Calculated properties

compound, symmetry, case, theory, remark, result
surface step SiI3N(C(CH3)(NCH(CH3)2))(CH(CH3)2)* → SiI3* + iPr-amd* on Ni/Si-terminated NiSi (010) (cell setting b < a < c), -, "iPr-amd: N,N'-diisopropylacetamidinate", rev-vdW-DF2, "this method missed its lab check; the surface itself rearranges; a lower, chelated state may have been missed; a lower path, on which other bonds change too, may exist; only an estimate, as no saddle converged; further bonds break past the saddle", Ea from the adsorbed reactant 0.59 eV
InAlP2 (P-4m2) with C on 3.12% of the In sites (3.4×10²⁰ cm⁻³), -, "ordered alloy, periodic array of neutral dopants, at the undoped r2SCAN lattice, site symmetry m, no spin-orbit coupling", TASK on r²SCAN geometries, "not checked against measurements; another form is close in energy, and other methods may prefer it", "energy of the electron valley a fraction 0.21 from Γ toward Z, referenced to the CBM, undoped host 0.113 eV; R-valley energy referenced to the CBM in the undoped host 0.117 eV; change upon doping in the energy offset of the R conduction valley from the CBM 0.013 eV"
single P adatom on monolayer MoTe2, -, -, r²SCAN+rVV10, this method missed its lab check on barriers, hopping barrier along the easiest diffusion direction 0.295 eV
the reaction Rh(CH2CHCHCH2)(Cp)* + O* → Rh(CH2CHCHCH2)* + cyclo[CH(O)CHCHCHCH]* on Rh(211), -, -, harmonic transition-state theory on optB88-vdW//rev-vdW-DF2, "the same calculation in rev-vdW-DF2 missed its lab check on barriers; the path may rise further; a much lower path may exist; only an estimate, as no saddle converged", "lg(kf/s⁻¹) at 200 °C, site-normalised, unit coverages -18.2; lg(kf/s⁻¹) at 300 °C, site-normalised, unit coverages -13.0; lg(kf/s⁻¹) at 400 °C, site-normalised, unit coverages -9.4; log10(k_rev/s⁻¹) at 300 °C, per site at unit coverages -14.4"
"thermal ALD of Ir on Ir(211) from Ir(C2H4)2(acac), then H2", -, "doses: 10 Pa for 2 s then 100 Pa for 10 s, with 5 s purges, acac: acetylacetonate", a mean-field microkinetic model on RPBE//rev-vdW-DF2 (worse than guessing on published processes), "this model missed its lab check; every site acts as a step edge in the model; the model has no sink for the precursor's carbon, so any that stays limits growth", low-temperature edge of the ALD window for temperatures scanned from 50 to 400 °C 275 °C
monoclinic As2Se3, P21/c, "Pt on As's site, on the 4e site with 3 Se neighbours at a mean 2.42 Å", HSE06, -, "nearest-neighbour Pt–Se distance, charge state +1 2.44 angstrom; Δr(Pt) from the lattice site, q = +1 0.59 angstrom; nearest-neighbour Pt–Se distance, charge state 0 2.44 angstrom; Δr(Pt) from the lattice site, q = 0 0.54 angstrom; nearest-neighbour Pt–Se distance, charge state -1 2.43 angstrom; Δr(Pt) from the lattice site, q = -1 0.54 angstrom"
"monoclinic Hf0.5Zr0.5O2, space group P21/c, with La on 9.38% and V on 9.38% of cation sites", -, "0 GPa, Hf13Zr13La3V3O64 quasirandom supercell, single configuration", r²SCAN+rVV10, -, density ρ 7.436 g/cm3; ω_eff of the polar phonons 299 cm-1
fluorinated monoclinic HfO2(001) surface with 7.6 bridging F atoms per nm², -, "surface Hf atom (bonded to 4 O and 2 F, and to P of the adsorbate; 1.0 Å below the adsorbate-free surface's top heavy atom) beside intact adsorbed PH3, coverage 0.95 × 10¹⁴ cm⁻²", HSE06 ΔSCF on r²SCAN+rVV10 geometries, "its lab check passed, but had no case like this; one of several forms of this termination; the surface is metastable, as it has a lower form; less sure for a transition metal in a compound", Hf 4f7/2 binding energy shift relative to the substrate peak 0.00 eV
the reaction HCOOH* → HCOO* + H* on Mo(321) precovered with 3.0 (CH3)3CN per nm², -, 1.67 nm² cell, optB88-vdW//rev-vdW-DF2, "not checked against measurements; the layer rearranges into a lower form than its reference; the layer rearranges into a higher form than its reference, and a lower one may exist; the layer has a lower arrangement that the search missed; the search may have missed a lower arrangement of the layer", ΔrE for separately adsorbed species -1.80 eV
4H-CSi, -, "Pt_i center, 4H phase, neutral defects at a density of 1×10^20 cm^-3, orientationally averaged", PBEsol (partly with r²SCAN force constants) + T-matrix and Boltzmann transport, "the same calculation in r2SCAN missed its lab check; from a small supercell, whose images affect the defect strongly", relative decrease in lattice thermal conductivity κL at 300 K 79 %; 300 K thermal resistivity rise due to defects 8.6 m K/kW
TeZn, F-43m, "nearest-neighbor V_Zn–V_Zn pair, most stable configuration of each charge state", DD-r²SCAN, the pair may not be bound; not checked against measurements, "lowest diagonal component of the elastic dipole tensor in its principal axes, for charge state -3 and a Fermi level at the valence band edge (positive if it swells the crystal) -11.4 eV; elastic dipole P_mid (intermediate eigenvalue, positive for outward expansion of the crystal), charge -3, EF = VBM -7.9 eV; largest eigenvalue of the defect force-dipole tensor at charge -3, with the Fermi level at the valence band edge (positive when the defect expands the lattice) -7.0 eV"
"gold (100) surface, bare before adsorption, with 0.7 × 10¹⁴ H atoms/cm² adsorbed", -, "removal of one surface atom as Au(g), 1.34 nm² supercell", r²SCAN+rVV10, not checked against measurements; an upper bound, "lowest removal energy found among the sites, with any ligands supplied by the surface 4.43 eV"
second transition state in the aqueous cleavage of the Si-O bond of Si(NH2)(OH)2-OSiH3 (a cluster model of silicon oxynitride) by OH⁻ with N(CH3)4⁺, -, "3 further explicit waters, etchant at 1 mol/L, its parts already together, associative path; at this point: H transfer", ωB97M-V/SMD//B3LYP-D4, -, Si(central)–O(leaving) Wiberg index 0.53; IAO atomic charge at the Si centre 1.82 e; q_IAO(leaving O) -1.04 e
a-Ga-Zn-O (cation ratio Ga:Zn = 5:1), -, "O atom (bonded to 3 Ga and 1 Zn; to 2 Ga and 1 Zn without the defect; 2.95 Å from the defect) at interstitial H (charge -1; as a hydroxyl; nearest metals Ga at 2.5 Å, Ga at 2.5 Å, Ga at 2.5 Å, Zn at 2.6 Å and Ga at 3.2 Å)", r2SCAN, such values missed their lab check; a learned potential made the glass; metals trap two of the electrons, ¹⁷O quadrupolar coupling constant C_Q -2.75 MHz; asymmetry ηQ of the quadrupole coupling tensor 0.84
Cu2Lu, Imma, -, TASK, not checked against measurements, "G/A (ballistic) across (111) 0.745 ×10¹⁵ S/m²; mean ballistic G/A, averaged over all planes 0.671 ×10¹⁵ S/m²"
adsorbate-free TiC(100), -, "ordered monolayer of the thiol C6H6S (R-SH → RS* + ½ H2, R = phenyl), 3.57 molecules/nm², 1 per cell", BEEF-vdW on rev-vdW-DF2 geometries, not checked against measurements, SAM formation energy per molecule vs the unfunctionalized surface and gas-phase precursor (negative if exothermic) -0.66 eV; bare-surface work function Φ0 4.66 eV